Simulation summary

ωB97M-V/SMD//B3LYP-D4 run on aqueous cleavage of the Si-O bond of Si(OH)-O at a corner of the prism Si6O9, on the edge between its two triangles, whose other corners bear H (a cluster model of SiO2) by H3PO4, 3 further explicit waters, etchant at 1 mol/L, an alternative to the lowest path found, associative path (remark: this method missed its lab check) finished: free energy of activation ΔG_act (25 °C, max. rise from reactants or any prior minimum) = 89.2 kJ/mol
ωB97M-V/C-PCM//B3LYP-D4 run on the aqueous cleavage of the Si-N bond of Si(NHSiH3)3-NH2 (a cluster model of silicon nitride) by water (helped by H3PO4), 3 further explicit waters, etchant at 1 mol/L, associative path (remark: this method missed its lab check; ωB97M-V's Si-N barriers are far below those from measured etch rates) finished: free energy of activation ΔG_act (25 °C, max. rise from reactants or any prior minimum) = 41.1 kJ/mol, lg(k/s⁻¹) per bond from Eyring theory at 25 °C and c(etchant) = 1 mol/L = 5.6
ωB97M-V/C-PCM//B3LYP-D4 run on wet-etch step in which aqueous HF2⁻ breaks the Ti-O bond of the TiO2 cluster model Ti(OH)2F-OTi(OH)3, 3 further explicit waters, etchant at 1 mol/L, an alternative to the lowest path found, a path on which the metal first binds the new group (remark: this method missed its lab check; the metal has fewer neighbors than in many solids, so may react far more easily than its film; the metal may hold too few waters; ωB97M-V's barriers on metals are below measured ones; forms with a further bridge, which can be much lower, were left out) finished: free energy of activation ΔG_act (25 °C, max. rise from reactants or any prior minimum) = 74.4 kJ/mol
r²SCAN-D4/SMD//B3LYP-D4 run on Si-Si bond cleavage in SiHF2-SiH3 (a cluster model of silicon) by HF2⁻ in aqueous solution, 3 further explicit waters, etchant at 1 mol/L, an alternative to the lowest path found, associative path (remark: this method missed its lab check) finished: free energy of activation ΔG_act (25 °C, max. rise from reactants or any prior minimum) = 53.6 kJ/mol
ωB97M-V/C-PCM//B3LYP-D4 run on wet-etch step in which aqueous HF2⁻ breaks the Si-Ge bond of the SiGe cluster model SiH(GeH3)2-GeH3, 3 further explicit waters, etchant at 1 mol/L, associative path (remark: this method missed its lab check; rough, as its top isn't a saddle; ωB97M-V's barriers for Ge and SiGe are far above those from measured etch rates) finished: free energy of activation ΔG_act (25 °C, max. rise from reactants or any prior minimum) = 97.2 kJ/mol, lg(k/s⁻¹) per bond from Eyring theory at 25 °C and c(etchant) = 1 mol/L = -4.2
ωB97M-V/SMD//B3LYP-D4 run on aqueous cleavage of the Sc-N bond of Sc(OH)2(H2O)-NHSc(OH)2(H2O) (a cluster model of ScN) by H2O2 (keeping its O-O bond), 3 further explicit waters, etchant at 1 mol/L, a path on which the metal first binds the new group (remark: this method missed its lab check; the metal has fewer neighbors than in many solids, so may react far more easily than its film; the metal may hold too few waters; ωB97M-V's barriers on metals are below measured ones; forms with a further bridge, which can be much lower, were left out) finished: free energy of activation ΔG_act (25 °C, max. rise from reactants or any prior minimum) = 58.6 kJ/mol, lg(k/s⁻¹) per bond from Eyring theory at 25 °C and c(etchant) = 1 mol/L = 2.5
r²SCAN-D4/SMD//B3LYP-D4 run on aqueous cleavage of the Zn-O bond of Zn(OH)(H2O)2-OGa(OH)2(H2O) (a cluster model of an oxide of In, Ga, Zn or Sn, such as IGZO or ITO) by H2O2 (keeping its O-O bond), 3 further explicit waters, etchant at 1 mol/L, an alternative to the lowest path found, a path on which the metal first binds the new group (remark: this method missed its lab check; the metal has fewer neighbors than in many solids, so may react far more easily than its film; the metal may hold too few waters; ωB97M-V's barriers on metals are below measured ones; forms with a further bridge, which can be much lower, were left out) finished: free energy of activation ΔG_act (25 °C, max. rise from reactants or any prior minimum) = 16.1 kJ/mol
r²SCAN-D4/SMD//B3LYP-D4 run on breaking of the Si-N bond of the SiN_x model cluster Si(NH2)3-NHSiH3 by the H3PO4/H3O⁺ pair in water, 3 further explicit waters, etchant at 1 mol/L, its parts already together, associative path (remark: this method missed its lab check; probably overstates the barrier, as another protonated group would leave first; ωB97M-V's Si-N barriers are far below those from measured etch rates) finished: free energy of activation ΔG_act (25 °C, max. rise from reactants or any prior minimum) = 40.1 kJ/mol, common logarithm of the transition-state theory (TST) rate per bond per second with 1 molar pre-associated etchant at 25 °C = 5.8
ωB97M-V/C-PCM//B3LYP-D4 run on Sc(OH)2(H2O)–NHSc(OH)2(H2O) + H3O⁺(aq) (Sc–N acid hydrolysis, ScN cluster model), 3 further explicit waters, etchant at 1 mol/L, hydrolysis (remark: this method missed its lab check; the metal has fewer neighbors than in many solids, so may react far more easily than its film; the metal may hold too few waters; ωB97M-V's barriers on metals are below measured ones; forms with a further bridge, which can be much lower, were left out) finished: free energy of activation ΔG_act (25 °C, max. rise from reactants or any prior minimum) = 68.2 kJ/mol, lg(k/s⁻¹) per bond from Eyring theory at 25 °C and c(etchant) = 1 mol/L = 0.9
ωB97M-V/SMD//B3LYP-D4 run on reaction of Si(NHSiH3)3-NH2 (Si3N4 cluster model) with two HF in water to break the Si–N bond, 3 further explicit waters, etchant at 1 mol/L, its parts already together, associative path (remark: this method missed its lab check; ωB97M-V's Si-N barriers are far below those from measured etch rates) finished: free energy of activation ΔG_act (25 °C, max. rise from reactants or any prior minimum) = 25.8 kJ/mol, common logarithm of the transition-state theory (TST) rate per bond per second with 1 molar pre-associated etchant at 25 °C = 8.3
r²SCAN-D4/SMD//B3LYP-D4 run on the aqueous cleavage of the Ta-N bond of TaO(OH)2-NHTaO(OH)2 (a cluster model of the oxidised surface of a nitride of Ta) by water, 3 further explicit waters, in pure water, hydrolysis (remark: this method missed its lab check; the metal has fewer neighbors than in many solids, so may react far more easily than its film; the metal may hold too few waters; ωB97M-V's barriers on metals are below measured ones; forms with a further bridge, which can be much lower, were left out) finished: free energy of activation ΔG_act (25 °C, max. rise from reactants or any prior minimum) = 41.8 kJ/mol, log10(k_Eyring/s⁻¹) per bond at 25 °C in pure water = 5.5
DLPNO-CCSD(T)/CBS//B3LYP-D4 plus ωB97M-V/SMD solvation run on wet-etch reaction in which aqueous F⁻ breaks the Si-Si bond of silicon modeled as a Si(OH)2F-SiH3 cluster, 3 further explicit waters, etchant at 1 mol/L, associative path (remark: this method missed its lab check) finished: free energy of activation ΔG_act (25 °C, max. rise from reactants or any prior minimum) = 55.1 kJ/mol, lg(k/s⁻¹) per bond from Eyring theory at 25 °C and c(etchant) = 1 mol/L = 3.1